DFT results

transition-state theory on r2SCAN+rVV10 run on isolated Co adatom on Cu(111) whose top layer contains Pb at a fraction of 1/4 (remark: not checked against measurements; the added element's arrangement is assumed; the prefactor is assumed, and may be tenfold off) finished: exchange frequency per pathway with a surface atom at 25 °C = 5.2e-06 s⁻¹, exchange frequency per pathway with a surface atom at 100 °C = 0.019 s⁻¹, exchange frequency per pathway with a surface atom at 250 °C = 220 s⁻¹, exchange frequency per pathway with a surface atom at 400 °C = 40000 s⁻¹